Simulation summary

DFT-PBEsol run on ScO [R-3m], (11-20) surface, 8.2 Å film finished: surface energy = 1.19 J/m2
DFT-PBEsol run on tetragonal zirconium indium telluride ZrInTe [I4/mmm, No. 139], (100) slab, film thickness 6.0 Å finished: surface energy = 1.15 J/m2
HISS run on tetragonal zirconium molybdenum oxide ZrMoO4 [I41/amd, No. 141], (110) slab, film thickness 5.3 Å finished: largest spin moment on one atom = 1.466 μB
TASK run on tetragonal Ir-Ga-Al compound IrGa4Al [I4/mcm, No. 140] finished: density of states within about 0.4 eV of the Fermi level = 0.324 states/eV per atom